r²SCAN gives orthorhombic Ag3Al (Imm2, #44) a calculated bandgap of 0.00 eV.
r²SCAN gives monoclinic ScZrCoSi2 (C2/m, #12) an elastic tensor component C44 of 105 GPa, an elastic tensor component C55 of 94.5 GPa, an elastic tensor component C66 of 105 GPa, an elastic tensor component C15 of 0.3 GPa, an elastic tensor component C25 of 7.2 GPa and an elastic tensor component C35 of 11.1 GPa.
r²SCAN predicts that LaNi3 (R-3m) has a hyperbolic bandwidth of 0.00 eV and an absorptive part ε2 of the interband dielectric function averaged from 800 to 2500 nm of 27.
r²SCAN gives monoclinic Sr3ZnSn3 (C2/m, #12) a minimum Zn–Sn interatomic distance of 2.78 angstrom, a nearest-neighbour Sn–Sn distance of 2.95 angstrom and a minimum Sr–Sn interatomic distance of 3.39 angstrom.
r²SCAN predicts that orthorhombic Ti3Nb2Rh (Cmmm, #65) has a plasma frequency ωp of 3.98 eV, a root mean square (RMS) electron velocity on the Fermi surface of 3.07 ×10⁵ m/s, an electrical resistivity times electron MFP of 10.3 ×10⁻¹⁶ Ω m², a smallest intraband plasma frequency of 3.78 eV, a largest intraband plasma frequency of 4.09 eV and a resistivity scaling figure of merit ρλ for the best axis of 9.57 ×10⁻¹⁶ Ω m².
r²SCAN predicts that triclinic AgAu3Zn (P-1, #2) has a heat of formation of -0.14 eV atom⁻¹.
r²SCAN gives GdTbAg2S4 (Cmm2) a separation of the two highest valence bands in the VBM spin channel of 0.29 eV.
r²SCAN predicts that tetragonal SrY2F8 (P4/mmm, #123) has a minimum Y–F interatomic distance of 2.28 angstrom and a minimum Sr–F interatomic distance of 2.50 angstrom.